| Crystal | Symmetry | Case | Method | Remark | Result | measured |
|---|---|---|---|---|---|---|
| PbIn2SnO6 | R-3 | at 3 GPa | GLLB-SC | doubtful | directional harmonic mean hole mass ⟨1/m_h*⟩⁻¹ 1.478 mₑ | - |
| C5H7N11O6 | P-1 | under an applied pressure of 2 GPa | r2SCAN+D4 | doubtful | directional harmonic mean hole mass ⟨1/m_h*⟩⁻¹ 8.957 mₑ | - |
| ordered Cs0.25Rb0.25K0.5SrBi | I4mm | ε_biax = -0.8% in the (001) plane | GLLB-SC | - | directional harmonic mean hole mass ⟨1/m_h*⟩⁻¹ 1.040 mₑ | - |
| AgHf2N3 | P-3m1 | at the lattice parameters of NaHf2N3 | HSE06 | doubtful | directional harmonic mean hole mass ⟨1/m_h*⟩⁻¹ 0.942 mₑ | - |
| PbHfO3 | Ima2 | +1.5% shear deformation between [001] and [010] | PBEsol | - | directional harmonic mean hole mass ⟨1/m_h*⟩⁻¹ 1.347 mₑ; total energy per atom referenced to zero strain 0.494 meV/atom; shearing stress 0.708 GPa | - |
| InSc4N5 | I4/m | -1.5% biaxial strain in the (001) plane | optB88-vdW | - | directional harmonic mean hole mass ⟨1/m_h*⟩⁻¹ 0.459 mₑ | - |
| 2H-AlN | - | +3.38% shear deformation between [11-20] and [1-100] | WC | - | directional harmonic mean hole mass ⟨1/m_h*⟩⁻¹ 0.718 mₑ | - |
| PbH3Cl | Cmc2_1 | - | LDA | - | directional harmonic mean hole mass ⟨1/m_h*⟩⁻¹ 1.648 mₑ | - |
| CsCl-type CaO | - | - | PBEsol | - | directional harmonic mean hole mass ⟨1/m_h*⟩⁻¹ 0.698 mₑ | - |
| AlGa4NP4 | P1 | ε_biax = -1.6% in the (001) plane | PBEsol | - | directional harmonic mean hole mass ⟨1/m_h*⟩⁻¹ 0.327 mₑ; total energy per atom referenced to zero strain 5.492 meV/atom; average of the two in-plane principal stresses (tension taken as positive) -3.072 GPa | - |
| GaAl5SbAs5 | Pmm2 | +4.5% shear deformation between [100] and [010] | rMS-RPBEl | - | directional harmonic mean hole mass ⟨1/m_h*⟩⁻¹ 0.249 mₑ; total energy per atom referenced to zero strain 4.577 meV/atom; shearing stress 1.306 GPa | - |
| ordered Cd0.75Mg0.25S | R-3m | - | PBEsol | doubtful | directional harmonic mean hole mass ⟨1/m_h*⟩⁻¹ 0.617 mₑ | - |
| α-BeI2 | Ibam | - | rev-vdW-DF2 | doubtful | directional harmonic mean hole mass ⟨1/m_h*⟩⁻¹ 0.710 mₑ | - |
| Ne | Im-3m | ε_biax = +3% in the (001) plane | GLLB-SC | doubtful | directional harmonic mean hole mass ⟨1/m_h*⟩⁻¹ 8.800 mₑ | - |
| Be3Zn4S5Se2 | R3m | - | PBEsol | - | directional harmonic mean hole mass ⟨1/m_h*⟩⁻¹ 0.477 mₑ | - |
| Cs3Rb2AuSbAs | R3m | - | mBJ | - | directional harmonic mean hole mass ⟨1/m_h*⟩⁻¹ 1.210 mₑ | - |
| Sr2As2O2S3 | C2/m | - | EV93 | - | directional harmonic mean hole mass ⟨1/m_h*⟩⁻¹ 0.421 mₑ | - |
| SrClI | C2/m | on the lattice of CaClI | rev-vdW-DF2 | doubtful | directional harmonic mean hole mass ⟨1/m_h*⟩⁻¹ 0.981 mₑ | - |
| Rb2Ag2HfSe4 | C222 | - | revTPSS | - | directional harmonic mean hole mass ⟨1/m_h*⟩⁻¹ 0.749 mₑ | - |
| NiAs-type MgTe | - | ε_biax = +3% in the (0001) plane | PBEsol | - | directional harmonic mean hole mass ⟨1/m_h*⟩⁻¹ 0.248 mₑ; total energy per atom referenced to zero strain 13.89 meV/atom; average of the two in-plane principal stresses (tension taken as positive) 2.773 GPa | - |
| brookite TiO2 | Pbca | +5.4% shear strain between [001] and [100] | mBJ | - | directional harmonic mean hole mass ⟨1/m_h*⟩⁻¹ 1.899 mₑ | unstrained TiO2 (anatase, I41/amd): hole mass 0.8 m_e (298 K) |
| PbZnTe2 | R3m | +2% biaxial strain in the (0001) plane, other dimensions held | r2SCAN+D3(BJ) | - | directional harmonic mean hole mass ⟨1/m_h*⟩⁻¹ 0.445 mₑ; total energy per atom referenced to zero strain 6.572 meV/atom; average of the two in-plane principal stresses (tension taken as positive) 1.456 GPa | - |
| AgSc2AlO5 | P3m1 | - | AK13 | - | directional harmonic mean hole mass ⟨1/m_h*⟩⁻¹ 1.994 mₑ; 50th-percentile optical transition energy 7.664 eV | - |
| InScBrI3 | P1 | - | r2SCAN+rVV10 | - | directional harmonic mean hole mass ⟨1/m_h*⟩⁻¹ 1.000 mₑ | - |
| O | C2/m | under an applied pressure of 3 GPa | rev-vdW-DF2 | doubtful | directional harmonic mean hole mass ⟨1/m_h*⟩⁻¹ 1.355 mₑ | - |
| LaAlTiO5 | C2/c | biaxially strained by +3% in the (001) plane, cell otherwise fixed | PBEsol | doubtful | directional harmonic mean hole mass ⟨1/m_h*⟩⁻¹ 3.841 mₑ | - |
| XeC2O4F2 | C2/m | at 1.5 GPa | rVV10 | doubtful | directional harmonic mean hole mass ⟨1/m_h*⟩⁻¹ 3.465 mₑ | - |
| Sn2SSe3 | Pmn21 | - | r2SCAN+rVV10 | doubtful | directional harmonic mean hole mass ⟨1/m_h*⟩⁻¹ 0.481 mₑ | - |
| Al4As3Sb | R3m | -2% uniaxial strain along [0001] | r2SCAN | - | directional harmonic mean hole mass ⟨1/m_h*⟩⁻¹ 0.281 mₑ; total energy per atom referenced to zero strain 3.979 meV/atom; uniaxial tensile stress (negative in compression) -2.595 GPa | - |
| GeBrF3 | Cmc2_1 | under an applied pressure of 3 GPa | HSE06+D3 | doubtful | directional harmonic mean hole mass ⟨1/m_h*⟩⁻¹ 2.539 mₑ | - |
| InGaMgO4 | R3m | biaxially strained by +1.6% in the (0001) plane, cell otherwise fixed | optB88-vdW | doubtful | directional harmonic mean hole mass ⟨1/m_h*⟩⁻¹ 3.047 mₑ | - |
| BaCaBiBr | R-3m | uniaxial strain ε = -1.5% along [1-100] | LDA (VWN) | - | directional harmonic mean hole mass ⟨1/m_h*⟩⁻¹ 1.273 mₑ | - |